B diffusion in fcc Ir along the Σ3 (112) symmetric tilt grain boundary with tilt axis [11̄0] by DFT (PBEsol) (remark: the same calculation in r2SCAN missed its lab check) → segregation energy from its most stable site in bulk Ir (negative if bound) -1.73 eV